With PET-OMat-S (machine-learned potential), we obtain for Mg6Sb2PAs [C2/m] (remark: doubtful: the cell and its end members may not have kept one structure) a ΔH_mix relative to Mg6P3As (R-3m) and Mg6Sb3As (R-3m) of -1.797 meV/atom.